Simulation summary

According to DFT-r2SCAN, cubic Ti₂U (Fd-3m) (remark: without LO-TO splitting) has a highest zone-center phonon frequency of 289 cm-1. According to DFT-r2SCAN, half-Heusler CuMgSb (F-43m) ((001) biaxial strain, ε = +1.5%) has a lowest optical phonon at the zone centre (negative if imaginary) of 157.1 cm⁻¹. At the LAK level, TaNi6Si (P4/mmm) (on the lattice of TaNi6Ga) shows a theoretical band gap of 0.0 eV. At the rMS-RPBEl level, tetragonal CoRh₄Zr₅ (P4/mmm) shows a density of states within about 0.2 eV of the Fermi level of 0.967 states/eV per atom. At the DFT-r2SCAN level, hexagonal Sn₂Rh₃Ba (P6/mmm) ((11-20) biaxial strain, ε = -3%) shows a volume of 20 Å³/atom. According to DFT-r2SCAN, Al7P3As3Sb (Imm2) (remark: doubtful) has a mean electron effective mass of 0.52 m_e. At the PET-OMAD-S (machine-learned potential) level, Cd3S2Se (C2/c) shows a shear modulus (Hill average) of 34.00 GPa, a Young's modulus (Hill average) of 88.13 GPa, a Poisson's ratio (Hill average) of 0.296, a longitudinal speed of sound in a polycrystal of 4.264 km/s, a transverse speed of sound in a polycrystal of 2.296 km/s and an elastic Debye temperature of 278.3 K. At the DFT (LDA) level, monoclinic IrCs₄S₄ (C2/m) ([100] axis strained uniaxially by +3%) (remark: not the ground state; doubtful: the run may have ended in a false, metastable or unconverged electronic or spin state) shows a theoretical band gap of 0.0 eV. At the DFT-PBEsol level, rhombohedral NiBiO₃ (R3c) (uniaxial strain ∥ [0001]: +2%, transverse dimensions constant) shows an energy relative to the unstrained cell of 1.981 meV/atom and a uniaxial stress, positive in tension of 3.298 GPa. According to HSEsol, monoclinic Ir₃Fe₂ (C2/m) (parallel magnetic moments) has a net magnetic moment of 1.4 μB/atom. According to BEEF-vdW, orthorhombic NiNbSi (Pnma) has a formation energy of -0.7 eV/atom. At the DFT-r2SCAN level, rhombohedral Li₅Ge (R32) shows a volume of 16 Å³/atom.